Relaxed structures from a DFT study of an ordered monolayer of the carboxylic acid C13H10O2 (R-COOH → RCOO* + ½ H2, R = biphenyl-4-yl) on bare Co(0001)

They can include metastable forms, forms that only their symmetry keeps from distorting, and reference structures, such as a clean host or a free molecule. Many lattices were held, and may come from another functional. Learned potentials proposed many of the starting structures, and made any amorphous part.

A slab (26 C, 32 Co, 18 H and 4 O atoms, net moment 52.8 μB), relaxed in rev-vdW-DF2 with the first 16 atoms held:
80
Lattice="0 8.5332 0 -4.9267 0 0 0 0 36" pbc="T T F"
Co -2.463 1.422 1
Co 0 1.422 1
Co -3.695 3.555 1
Co -1.232 3.555 1
Co -2.463 5.689 1
Co 0 5.689 1
Co -3.695 7.822 1
Co -1.232 7.822 1
Co -3.695 0.711 3.001
Co -1.232 0.711 3.001
Co -2.463 2.844 3.001
Co 0 2.844 3.001
Co -3.695 4.978 3.001
Co -1.232 4.978 3.001
Co -2.463 7.111 3.001
Co 0 7.111 3.001
Co -2.459 1.417 5.014
Co -0.022 1.441 5.05
Co -3.716 3.568 5.047
Co -1.214 3.556 5.023
Co -4.904 5.708 5.049
Co -2.466 5.684 5.013
Co -3.712 7.823 5.022
Co -1.21 7.835 5.047
Co -3.716 0.716 6.916
Co -2.449 2.839 6.897
Co -1.21 4.983 6.915
Co -2.477 7.107 6.897
Co -1.287 0.705 7.028
Co -3.64 4.972 7.025
Co -4.925 2.845 7.054
Co -0.001 7.111 7.052
O -3.344 4.713 8.95
O -1.576 0.447 8.954
O -4.746 2.934 8.996
O -0.173 7.203 8.994
C -3.984 3.791 9.573
C -0.933 8.059 9.574
C -3.844 3.71 11.044
C -1.067 7.977 11.046
H -2.157 5.058 11.14
H -2.754 0.791 11.152
H -0.569 2.339 11.244
H -4.34 6.608 11.235
C -2.054 0.176 11.723
C -2.854 4.443 11.716
C -4.733 2.911 11.777
C -0.173 7.179 11.773
C -2.131 0.117 13.113
C -2.769 4.386 13.105
C -4.66 2.882 13.165
C -0.238 7.148 13.162
H -2.905 0.688 13.632
H -1.992 4.958 13.62
H -0.449 2.277 13.728
H -4.445 6.544 13.721
C -3.683 3.622 13.849
C -1.212 7.887 13.851
C -3.65 3.611 15.336
C -1.237 7.876 15.338
H -4.451 0.655 15.526
H -1.946 2.285 15.487
H -0.432 4.927 15.534
H -2.942 6.552 15.498
C -2.692 2.865 16.036
C -2.192 7.13 16.043
C -0.281 0.072 16.06
C -4.6 4.344 16.064
C -2.688 2.845 17.432
C -2.187 7.109 17.439
C -0.285 0.065 17.456
C -4.587 4.337 17.459
H -4.46 0.646 17.995
H -1.936 2.25 17.955
H -0.408 4.92 18.003
H -2.936 6.514 17.966
C -3.632 3.585 18.147
C -1.237 7.846 18.149
H -3.623 3.574 19.24
H -1.238 7.835 19.242

A slab (26 C, 32 Co, 18 H and 4 O atoms, net moment 52.6 μB), relaxed in rev-vdW-DF2 with the first 16 atoms held:
80
Lattice="-1.2317 6.3999 0 -6.1583 -2.1333 0 0 0 36" pbc="T T F"
Co -6.158 -0.711 1
Co -3.695 -0.711 1
Co -4.927 1.422 1
Co -2.463 1.422 1
Co -6.158 3.556 1
Co -3.695 3.555 1
Co -1.232 3.555 1
Co -2.463 5.689 1
Co -4.927 -1.422 3.001
Co -6.158 0.711 3.001
Co -3.695 0.711 3.001
Co -1.232 0.711 3.001
Co -4.927 2.844 3.001
Co -2.463 2.844 3.001
Co -3.695 4.978 3.001
Co -1.232 4.978 3.001
Co -6.159 -0.699 5.016
Co -4.923 1.396 5.048
Co -2.481 1.414 5.019
Co -6.171 3.548 5.013
Co -3.696 3.568 5.022
Co -2.461 5.662 5.046
Co -3.671 -0.7 5.056
Co -1.211 3.566 5.054
Co -4.929 -1.414 6.905
Co -1.235 0.701 6.907
Co -4.929 2.84 6.912
Co -2.467 2.85 6.915
Co -6.186 0.675 7.036
Co -3.708 4.949 7.049
Co -1.204 5.006 7.038
Co -3.684 0.736 7.053
O -6.547 0.656 8.974
O -3.485 0.697 9.004
O -7.041 2.865 8.977
O -3.931 4.975 8.996
C -3.081 -0.362 9.605
C -6.781 1.764 9.58
C -3.051 -0.358 11.088
C -6.746 1.772 11.06
H -0.857 1.771 11.232
H -6.468 3.909 11.189
H -3.41 4.075 11.22
H -3.916 1.611 11.258
C -3.527 0.75 11.805
C -0.731 2.709 11.778
C -6.563 2.978 11.754
C -3.77 4.937 11.784
C -6.499 2.979 13.142
C -3.5 0.744 13.196
C -0.714 2.725 13.168
C -3.717 4.952 13.175
H -0.833 1.786 13.717
H -6.344 3.925 13.67
H -3.3 4.095 13.711
H -3.879 1.607 13.751
C -2.971 -0.349 13.901
C -6.663 1.79 13.876
C -2.913 -0.338 15.386
C -6.612 1.796 15.352
H -0.758 -0.196 15.456
H -4.983 3.221 15.471
H -2.075 2.512 15.598
H -5.055 -0.475 15.656
C -1.677 -0.258 16.044
C -5.684 2.601 16.036
C -1.33 3.131 16.107
C -4.084 -0.41 16.154
C -1.613 -0.238 17.437
C -5.625 2.596 17.429
C -4.017 -0.417 17.548
C -1.285 3.142 17.5
H -0.641 -0.161 17.928
H -4.881 3.215 17.936
H -4.939 -0.49 18.128
H -1.989 2.526 18.064
C -2.783 -0.326 18.193
C -6.507 1.803 18.165
H -2.732 -0.323 19.286
H -6.466 1.805 19.258

A slab (26 C, 32 Co, 18 H and 4 O atoms, net moment 52.6 μB), relaxed in rev-vdW-DF2 with the first 16 atoms held:
80
Lattice="-1.2317 6.3999 0 -6.1583 -2.1333 0 0 0 36" pbc="T T F"
Co -6.158 -0.711 1
Co -3.695 -0.711 1
Co -4.927 1.422 1
Co -2.463 1.422 1
Co -6.158 3.556 1
Co -3.695 3.555 1
Co -1.232 3.555 1
Co -2.463 5.689 1
Co -4.927 -1.422 3.001
Co -6.158 0.711 3.001
Co -3.695 0.711 3.001
Co -1.232 0.711 3.001
Co -4.927 2.844 3.001
Co -2.463 2.844 3.001
Co -3.695 4.978 3.001
Co -1.232 4.978 3.001
Co -6.177 -0.715 5.018
Co -3.69 -0.7 4.999
Co -4.913 1.423 5.037
Co -6.159 3.525 5.032
Co -3.69 3.548 5.021
Co -1.248 3.566 5.047
Co -2.458 1.411 5.071
Co -2.433 5.702 5.059
Co -4.918 -1.432 6.889
Co -6.172 0.712 6.919
Co -3.686 5.002 6.896
Co -3.732 0.651 7.008
Co -1.207 0.736 7.049
Co -4.893 2.862 6.986
Co -2.492 2.853 7.006
Co -1.208 4.964 7.071
O -3.754 2.931 8.762
O -3.95 0.692 8.982
O -0.976 0.741 8.997
O -1.175 5.125 9.037
C -3.856 1.852 9.494
C -1.625 6.179 9.615
H -3.515 4.129 10.915
C -3.85 1.998 10.96
C -1.471 6.299 11.087
H -1.109 1.87 11.157
H -4.183 -0.108 11.305
H -6.697 2.233 11.315
C -3.636 3.251 11.554
C -0.686 1.055 11.746
C -4.028 0.867 11.773
C -7.047 3.129 11.831
C -3.575 3.364 12.939
C -0.594 1.151 13.13
C -3.989 0.991 13.155
C -6.93 3.245 13.213
H -3.41 4.347 13.39
H -0.954 2.049 13.639
H -4.112 0.101 13.779
C -3.746 2.237 13.764
H -6.472 2.437 13.789
C -0.024 0.113 13.884
C -3.664 2.346 15.234
H -2.034 3.772 15.213
C -6.097 -1.92 15.364
H -5.172 4.626 15.406
H -5.281 0.952 15.62
H -2.077 0.088 15.661
C -2.715 3.19 15.838
C -6.086 4.6 16.004
C -1.102 0.187 16.146
C -4.52 1.601 16.063
C -2.612 3.272 17.226
C -6.01 4.706 17.393
C -1.023 0.262 17.537
C -4.431 1.7 17.451
H -1.853 3.919 17.671
H -5.034 4.818 17.869
C -3.473 2.53 18.037
H -1.938 0.221 18.13
H -5.12 1.125 18.074
C -5.941 -1.739 18.164
H -3.398 2.6 19.125
H -5.88 -1.67 19.254

A slab (26 C, 40 Co, 18 H and 4 O atoms, net moment 65.2 μB), relaxed in rev-vdW-DF2 with the first 20 atoms held:
88
Lattice="-12.3166 0 0 0 -4.2666 0 0 0 36" pbc="T T F"
Co -9.853 -2.844 1
Co -7.39 -2.844 1
Co -4.927 -2.844 1
Co -2.463 -2.844 1
Co 0 -2.844 1
Co -11.085 -0.711 1
Co -8.622 -0.711 1
Co -6.158 -0.711 1
Co -3.695 -0.711 1
Co -1.232 -0.711 1
Co -11.085 -3.555 3.001
Co -8.622 -3.555 3.001
Co -6.158 -3.555 3.001
Co -3.695 -3.555 3.001
Co -1.232 -3.555 3.001
Co -9.853 -1.422 3.001
Co -7.39 -1.422 3.001
Co -4.927 -1.422 3.001
Co -2.463 -1.422 3.001
Co 0 -1.422 3.001
Co -9.87 -2.871 5.034
Co -2.447 -2.87 5.028
Co -7.396 -2.842 5.028
Co -4.923 -2.843 5.022
Co -11.079 -0.709 5.028
Co -8.604 -0.738 5.034
Co -3.711 -0.737 5.028
Co -1.235 -0.71 5.022
Co -12.315 -2.879 5.064
Co -6.16 -0.745 5.064
Co -8.618 -3.558 6.934
Co -3.7 -3.554 6.926
Co -6.158 -3.545 6.907
Co -9.855 -1.425 6.934
Co -2.458 -1.421 6.925
Co 0 -1.413 6.907
Co -11.066 -3.56 7.074
Co -1.257 -3.557 7.052
Co -7.408 -1.425 7.074
Co -4.901 -1.423 7.052
O -11.214 -3.337 9.023
O -1.161 -3.276 8.986
O -7.259 -1.199 9.024
O -4.995 -1.137 8.985
C -0.032 -3.103 9.576
C -6.124 -0.963 9.576
H -4 -4.186 10.863
C -0.048 -2.525 10.937
H -2.154 -2.057 10.864
C -6.108 -0.383 10.936
H -10.251 -2.815 11.266
H -8.221 -0.67 11.266
C -4.914 -4.128 11.461
C -1.24 -2 11.462
C -11.179 -2.413 11.682
C -7.292 -0.27 11.681
C -4.908 -3.505 12.704
C -1.244 -1.376 12.704
C -7.273 -3.926 12.929
C -11.196 -1.801 12.929
H -3.979 -3.06 13.069
H -2.172 -0.927 13.069
H -8.199 -3.876 13.509
C -6.085 -3.395 13.47
H -10.27 -1.751 13.508
C -0.067 -1.267 13.469
H -10.329 -4.23 14.707
H -8.137 -2.089 14.711
C -6.072 -2.736 14.794
C -0.079 -0.604 14.791
H -4.002 -3.221 15.227
H -2.15 -1.082 15.226
C -11.243 -4.25 15.306
C -7.223 -2.113 15.31
C -4.904 -2.713 15.579
C -1.247 -0.575 15.576
C -11.255 -3.617 16.548
C -7.209 -1.487 16.555
C -1.261 -4.209 16.819
C -4.889 -2.086 16.824
H -10.351 -3.123 16.913
H -8.113 -0.993 16.923
C -0.108 -3.592 17.311
C -6.04 -1.468 17.319
H -2.181 -4.206 17.411
H -3.969 -2.088 17.417
H -0.123 -3.086 18.279
H -6.025 -0.967 18.289

A slab (26 C, 40 Co, 18 H and 4 O atoms, net moment 65.7 μB), relaxed in rev-vdW-DF2 with the first 20 atoms held:
88
Lattice="-7.39 -4.2666 0 1.2317 -6.3999 0 0 0 36" pbc="T T F"
Co -6.158 -9.244 1
Co -4.927 -7.111 1
Co -2.463 -7.111 1
Co -6.158 -4.978 1
Co -3.695 -4.978 1
Co -1.232 -4.978 1
Co -4.927 -2.844 1
Co -2.463 -2.844 1
Co 0 -2.844 1
Co -1.232 -0.711 1
Co -6.158 -7.822 3.001
Co -3.695 -7.822 3.001
Co -4.927 -5.689 3.001
Co -2.463 -5.689 3.001
Co 0 -5.689 3.001
Co -6.158 -3.555 3.001
Co -3.695 -3.555 3.001
Co -1.232 -3.555 3.001
Co -2.463 -1.422 3.001
Co 0 -1.422 3.001
Co -6.162 -9.221 5.031
Co -4.943 -7.121 5.026
Co -2.467 -7.088 5.031
Co -6.179 -4.979 5.026
Co -1.249 -4.988 5.025
Co -4.913 -2.851 5.031
Co -2.485 -2.846 5.025
Co -1.219 -0.718 5.031
Co -3.682 -4.966 5.066
Co 0.012 -2.832 5.065
Co -4.933 -9.958 6.929
Co -3.707 -7.819 6.93
Co -4.942 -5.694 6.91
Co -0.011 -5.687 6.929
Co -1.248 -3.56 6.909
Co -2.47 -1.426 6.929
Co -6.157 -7.842 7.066
Co -2.459 -5.708 7.068
Co -3.712 -3.536 7.065
Co -0.017 -1.403 7.066
O -6.413 -7.848 9.01
O -2.696 -5.704 9.014
O -3.813 -3.735 9.01
O -0.116 -1.598 9.012
C -3.394 -4.798 9.597
C 0.289 -2.668 9.596
C -3.8 -5.022 11.003
C -0.116 -2.892 11.002
H -2.818 -6.938 11.144
H 0.863 -4.811 11.138
H -4.908 -3.175 11.133
H -1.22 -1.044 11.136
C -3.438 -6.205 11.667
C -4.622 -4.09 11.658
C 0.246 -4.077 11.664
C -0.934 -1.96 11.66
C -5.07 -4.34 12.949
C -3.893 -6.449 12.958
C -0.206 -4.321 12.955
C -1.379 -2.21 12.952
H -3.636 -7.393 13.447
H 0.052 -5.265 13.443
H -5.694 -3.595 13.451
H -2.001 -1.465 13.457
C -4.718 -5.524 13.627
C -1.026 -3.395 13.628
H -7.077 -4.744 14.733
H -3.385 -2.625 14.748
C -5.198 -5.783 15
C -1.499 -3.653 15.004
C -6.437 -5.28 15.439
C -2.737 -3.156 15.45
H -3.432 -6.876 15.619
H 0.277 -4.736 15.613
C -4.422 -6.518 15.914
C -0.713 -4.384 15.914
C -6.884 -5.5 16.74
C -3.175 -3.378 16.754
H -0.475 -0.861 17.045
H -4.157 -3.012 17.065
C -4.868 -6.737 17.217
C -1.149 -4.604 17.22
C -6.099 -6.229 17.637
C -2.38 -4.101 17.647
H -4.239 -7.293 17.917
H -0.512 -5.155 17.916
H -6.452 -6.408 18.655
H -2.726 -4.282 18.667

A slab (26 C, 40 Co, 18 H and 4 O atoms, net moment 65.4 μB), relaxed in rev-vdW-DF2 with the first 20 atoms held:
88
Lattice="-12.3166 0 0 0 -4.2666 0 0 0 36" pbc="T T F"
Co -9.853 -2.844 1
Co -7.39 -2.844 1
Co -4.927 -2.844 1
Co -2.463 -2.844 1
Co 0 -2.844 1
Co -11.085 -0.711 1
Co -8.622 -0.711 1
Co -6.158 -0.711 1
Co -3.695 -0.711 1
Co -1.232 -0.711 1
Co -11.085 -3.555 3.001
Co -8.622 -3.555 3.001
Co -6.158 -3.555 3.001
Co -3.695 -3.555 3.001
Co -1.232 -3.555 3.001
Co -9.853 -1.422 3.001
Co -7.39 -1.422 3.001
Co -4.927 -1.422 3.001
Co -2.463 -1.422 3.001
Co 0 -1.422 3.001
Co -12.315 -2.88 5.029
Co -7.389 -2.855 5.011
Co -4.912 -2.859 5.034
Co -11.064 -0.72 5.045
Co -8.634 -0.732 5.032
Co -6.16 -0.721 5.02
Co -3.689 -0.708 5.049
Co -1.229 -0.727 5.016
Co -9.877 -2.851 5.057
Co -2.471 -2.861 5.053
Co -8.585 -3.571 6.923
Co -12.306 -1.474 6.905
Co -7.353 -1.427 6.948
Co -4.943 -1.416 6.943
Co -11.094 -3.581 7.036
Co -6.174 -3.556 6.951
Co -1.253 -3.604 6.984
Co -9.805 -1.44 7.036
Co -2.449 -1.437 6.959
Co -3.747 -3.527 7.061
O -1.646 -0.429 8.678
O -11.106 -3.399 8.987
O -9.518 -1.785 8.956
O -3.625 -3.679 9.064
C -2.646 -0.111 9.468
C -10.2 -2.691 9.558
H -0.768 -1.729 10.519
C -2.602 -0.634 10.841
C -9.884 -2.986 10.972
H -8.058 -1.838 10.978
H -11.634 -4.212 11.244
C -1.541 -1.461 11.245
H -4.446 -3.947 11.432
C -8.701 -2.508 11.555
C -10.728 -3.824 11.714
C -3.626 -0.328 11.753
C -1.497 -1.956 12.541
C -8.355 -2.896 12.845
H -0.686 -2.632 12.825
C -10.389 -4.189 13.01
C -3.573 -0.827 13.048
H -7.434 -2.508 13.29
C -2.507 -1.646 13.471
C -9.185 -3.752 13.595
H -11.037 -0.619 13.55
H -4.352 -0.549 13.762
H -6.662 -4.192 14.515
C -2.455 -2.195 14.841
C -8.786 -4.241 14.931
H -0.29 -2.256 14.94
H -4.607 -2.285 15.089
C -7.43 -0.165 15.256
C -1.225 -2.481 15.462
C -3.635 -2.471 15.557
H -10.81 -0.161 15.677
C -9.75 -0.321 15.895
C -7.055 -0.697 16.489
C -1.177 -3.026 16.743
H -5.996 -0.856 16.71
C -3.587 -3.015 16.839
C -9.376 -0.853 17.127
H -0.208 -3.236 17.205
C -2.357 -3.299 17.438
H -4.518 -3.229 17.37
C -8.026 -1.049 17.429
H -10.146 -1.12 17.856
H -2.319 -3.737 18.437
H -7.734 -1.483 18.387

A slab (13 C, 24 Co, 9 H and 2 O atoms, net moment 39.8 μB), relaxed in rev-vdW-DF2 with the first 12 atoms held:
48
Lattice="-1.2317 6.3999 0 -4.9267 0 0 0 0 36" pbc="T T F"
Co -4.927 1.422 1
Co -2.463 1.422 1
Co -3.695 3.555 1
Co -1.232 3.555 1
Co -4.927 5.689 1
Co -2.463 5.689 1
Co -3.695 0.711 3.001
Co -1.232 0.711 3.001
Co -4.927 2.844 3.001
Co -2.463 2.844 3.001
Co -3.695 4.978 3.001
Co -1.232 4.978 3.001
Co -4.943 1.419 5.03
Co -2.444 1.417 5.025
Co -3.692 3.551 5.022
Co -1.232 3.576 5.041
Co -4.937 5.674 5.036
Co -2.448 5.694 5.079
Co -3.67 0.726 6.904
Co -4.91 2.839 6.942
Co -2.472 2.858 6.945
Co -3.692 4.971 6.953
Co -1.241 0.734 7.063
Co -1.222 4.962 7.082
O -0.91 0.805 8.984
O -5.887 5.273 9.013
C -0.043 0.017 9.513
H -5.137 2.461 10.625
C -4.214 0.51 10.685
H -4.314 5.09 10.935
C -4.374 1.841 11.104
C -4.466 6.11 11.297
C -3.562 2.359 12.104
C -2.436 0.235 12.307
H -3.716 3.387 12.436
C -2.574 1.574 12.724
H -2.881 6.017 12.746
H -1.738 4.148 12.908
C -1.68 2.154 13.747
C -1.349 3.521 13.715
C -5.403 4.075 14.65
H -5.149 5.138 14.585
H -1.353 0.297 14.816
C -1.101 1.359 14.753
C -4.827 3.269 15.635
C -5.145 1.909 15.681
H -4.702 1.271 16.45
H -4.125 3.695 16.356

A slab (13 C, 24 Co, 9 H and 2 O atoms, net moment 39.4 μB), relaxed in rev-vdW-DF2 with the first 12 atoms held:
48
Lattice="-7.39 0 0 0 -4.2666 0 0 0 36" pbc="T T F"
Co -4.927 -2.844 1
Co -2.463 -2.844 1
Co 0 -2.844 1
Co -6.158 -0.711 1
Co -3.695 -0.711 1
Co -1.232 -0.711 1
Co -6.158 -3.555 3.001
Co -3.695 -3.555 3.001
Co -1.232 -3.555 3.001
Co -4.927 -1.422 3.001
Co -2.463 -1.422 3.001
Co 0 -1.422 3.001
Co -0.008 -2.851 5.034
Co -4.924 -2.85 5.02
Co -6.165 -0.715 5.02
Co -3.679 -0.717 5.041
Co -2.456 -2.832 5.062
Co -1.248 -0.709 5.072
Co -6.122 -3.58 6.95
Co -4.917 -1.426 6.943
Co -3.705 -3.551 6.955
Co -1.227 -3.534 7.009
Co -7.351 -1.438 6.959
Co -2.507 -1.402 7.094
O -0.411 -2.681 8.663
O -2.227 -1.414 9.137
C -1.034 -1.776 9.393
H -5.738 -1.821 9.674
C -6.236 -1.226 10.446
C -0.249 -1.151 10.471
H -4.393 -0.591 11.322
C -5.481 -0.531 11.381
C -0.874 -0.394 11.474
H -1.963 -0.31 11.474
H -3.62 -2.964 12.077
C -6.094 -4.059 12.41
C -0.113 -4.016 12.442
C -4.005 -2.844 13.093
H -0.618 -3.421 13.207
C -5.282 -3.341 13.415
H -2.273 -1.739 13.749
C -3.248 -2.145 14.033
C -5.766 -3.123 14.717
H -6.739 -3.529 15.006
C -3.747 -1.933 15.32
C -5.008 -2.428 15.658
H -3.163 -1.367 16.05
H -5.405 -2.272 16.664

A slab (13 C, 24 Co, 9 H and 2 O atoms, net moment 39.3 μB), relaxed in rev-vdW-DF2 with the first 12 atoms held:
48
Lattice="-7.39 0 0 0 -4.2666 0 0 0 36" pbc="T T F"
Co -4.927 -2.844 1
Co -2.463 -2.844 1
Co 0 -2.844 1
Co -6.158 -0.711 1
Co -3.695 -0.711 1
Co -1.232 -0.711 1
Co -6.158 -3.555 3.001
Co -3.695 -3.555 3.001
Co -1.232 -3.555 3.001
Co -4.927 -1.422 3.001
Co -2.463 -1.422 3.001
Co 0 -1.422 3.001
Co -4.91 -2.855 5.034
Co -0.013 -2.857 5.034
Co -6.156 -0.721 5.02
Co -3.696 -0.698 5.036
Co -1.229 -0.699 5.039
Co -2.462 -2.867 5.071
Co -6.156 -3.557 6.941
Co -7.37 -1.426 6.944
Co -4.942 -1.421 6.944
Co -2.461 -1.417 6.921
Co -3.717 -3.552 7.071
Co -1.207 -3.561 7.081
O -1.346 -3.49 9.041
O -3.605 -3.343 9.014
C -2.474 -3.291 9.621
C -2.471 -2.915 11.053
H -4.552 -2.351 11.051
H -0.385 -3.381 11.347
C -3.639 -2.411 11.648
C -1.288 -2.974 11.806
C -3.613 -1.949 12.96
C -1.274 -2.522 13.12
H -4.514 -1.502 13.389
H -0.351 -2.593 13.702
C -2.429 -1.986 13.72
H -0.378 -0.69 14.937
C -2.394 -1.455 15.099
H -4.399 -2.094 15.605
C -1.245 -0.811 15.592
C -3.508 -1.562 15.949
C -1.214 -0.281 16.88
H -0.321 -4.025 17.231
C -3.477 -1.036 17.24
C -2.333 -0.388 17.71
H -4.352 -1.138 17.887
H -2.313 -4.227 18.715
